The (001) surface of LiNbO3 in C2/c (19.6 Å film) was studied in r²SCAN, where its surface energy equals 2.3 J/m². trigonal Co<sub>2</sub>Pd(10-10) surface in P-3m1, #164 (4.6 Å film) was studied in MEAM (force field), where its surface energy equals 2.0 J/m². Within PBE+D4, rhombohedral AlGaN<sub>2</sub>(11-20) surface in R3m, #160 (9.4 Å film) (remark: doubtful: it includes the strain energy of another functional's geometry) is found to have a surface energy of 2.5 J/m². Within GGA-PBEsol, tetragonal CuO(101) surface in P4<sub>2</sub>/mmc, #131 (5.0 Å film) is found to have a surface energy of 0.6 J/m². Within GGA-PBEsol, rhombohedral Si<sub>2</sub>CGe(11-20) surface in R3m, #160 (10.0 Å film) (remark: doubtful: the cells may differ in a second way, such as a distortion that only some of them made, so their differences needn't come from the stated change) is found to have a surface energy of 0.6 J/m². pyrite-type PdSe<sub>2</sub>(100) surface (6.2 Å film) was studied in PET-OMat-S (machine-learned potential), where its surface energy equals 0.2 J/m². Within r²SCAN, the (001) surface of rutile GeO2 in P42/mnm (7.3 Å film) is found to have a surface energy of 2.4 J/m². orthorhombic PtIrGeSi(010) surface in Pmn2<sub>1</sub>, #31 (11.0 Å film) was studied in optB86b-vdW (remark: doubtful: it includes the strain energy of another functional's geometry), where its surface energy equals 2.2 J/m². Within BLYP, the (11-20) surface of Al2NP in P3m1 (8.7 Å film) is found to have a surface energy of 0.2 J/m². tetragonal Ni<sub>4</sub>Mo(110) surface in I4/m, #87 (8.1 Å film) was studied in vdW-DF2, where its surface energy equals 2.1 J/m². Within GGA-PBEsol, trigonal Mn<sub>2</sub>CaP<sub>2</sub>(11-20) surface in P-3m1, #164 (5.6 Å film) is found to have a surface energy of 1.4 J/m². C54 TiSi<sub>2</sub>(001) surface (10.7 Å film) was studied in r²SCAN (remark: doubtful: it includes the strain energy of another functional's geometry), where its surface energy equals 2.0 J/m². Within BKS (force field), α-cristobalite SiO<sub>2</sub>(001) surface (10.6 Å film) is found to have a surface energy of 3.1 J/m². In the lab, SiO2 (amorphous) shows a mean surface energy of 0.27 J/m² (surface enthalpy). Within PET-OMat-S (machine-learned potential), orthorhombic TiGe<sub>2</sub>(010) surface in Immm, #71 (7.0 Å film) is found to have a surface energy of 1.4 J/m². Within r²SCAN, orthorhombic SnHfS<sub>4</sub>(110) surface in Imma, #74 (5.2 Å film) is found to have a surface energy of 0.4 J/m². Within LDA, cubic CdAg<sub>2</sub>Mg(110) surface in Fm-3m, #225 (4.7 Å film) is found to have a surface energy of 1.2 J/m². Within MEAM (force field), orthorhombic Cu<sub>3</sub>Co(001) surface in Cmcm, #63 (5.3 Å film) is found to have a surface energy of 1.5 J/m². orthorhombic NbPS(001) surface in Immm, #71 (17.8 Å film) was studied in GGA-PBEsol, where its surface energy equals 1.4 J/m². The (001) surface of GaNb4Se8 in F-43m (10.4 Å film) was studied in LDA (remark: doubtful: it includes the strain energy of another functional's geometry), where its surface energy equals 0.6 J/m². Within GGA-PBE, rhombohedral Zn<sub>3</sub>Cd<sub>2</sub>Se<sub>2</sub>Te<sub>3</sub>(11-20) surface in R3m, #160 (8.7 Å film) is found to have a surface energy of 0.2 J/m². The (110) surface of rock-salt TiC in Fm-3m (15.3 Å film) was studied in GGA-PBE, where its surface energy equals 3.6 J/m². In experiments on TiC (Fm-3m), the mean surface energy is 1.19 J/m² (polycrystal). monoclinic TiZrO<sub>4</sub>(100) surface in P2<sub>1</sub>, #4 (9.9 Å film) was studied in SevenNet-l3i5+D3(BJ) (machine-learned potential), where its surface energy equals 1.5 J/m². trigonal SnRbCsF<sub>6</sub>(11-20) surface in P3m1, #156 (9.3 Å film) was studied in GGA-PBEsol, where its surface energy equals 0.3 J/m². Within GGA-PBEsol, B31 NiSi(001) surface (5.5 Å film) is found to have a surface energy of 2.1 J/m². half-Heusler AgMgSb(110) surface (9.2 Å film) was studied in r²SCAN (remark: doubtful: it includes the strain energy of another functional's geometry), where its surface energy equals 0.7 J/m². The (0001) surface of delta-Al3Ni2 in P-3m1 (19.6 Å film) was studied in EAM (force field), where its surface energy equals 1.4 J/m². rhombohedral CdMgTe<sub>2</sub>(11-20) surface in R3m, #160 (9.2 Å film) was studied in PET-OMAD-S (machine-learned potential), where its surface energy equals 0.3 J/m². Within PET-MAD-S 1.6+D3(BJ) (machine-learned potential), zinc blende CuCl(110) surface (5.8 Å film) (remark: doubtful: the cells may differ in a second way, such as a distortion that only some of them made, so their differences needn't come from the stated change) is found to have a surface energy of 0.2 J/m². orthorhombic Al<sub>2</sub>SeS(100) surface in Pmn2<sub>1</sub>, #31 (7.5 Å film) was studied in r²SCAN (remark: doubtful: it includes the strain energy of another functional's geometry), where its surface energy equals 0.6 J/m². trigonal V<sub>2</sub>N<sub>3</sub>(10-10) surface in P-3m1, #164 (9.6 Å film) was studied in GGA-PBEsol, where its surface energy equals 2.4 J/m². Within r²SCAN, CsCl-type TiCo(110) surface (6.3 Å film) (remark: doubtful: it includes the strain energy of another functional's geometry) is found to have a surface energy of 2.3 J/m². tetragonal FeCrV<sub>2</sub>(110) surface in P4/mmm, #123 (8.1 Å film) was studied in GGA-PBEsol (remark: doubtful), where its surface energy equals 3.2 J/m².